Computed values

AgBaLuSSe2 (space group Cmcm, #63); hybrid DFT (HSE06); computed band-gap energy 2.1 eV
CaTeF6 (space group Fm-3m); hybrid DFT (HSE06); computed band-gap energy 5.8 eV
AcPtGeO6 (space group P312); hybrid DFT (HSE06); computed band-gap energy 0.9 eV
AgCaPdSr (space group Amm2, #38); DFT (r2SCAN); computed band-gap energy 0.0 eV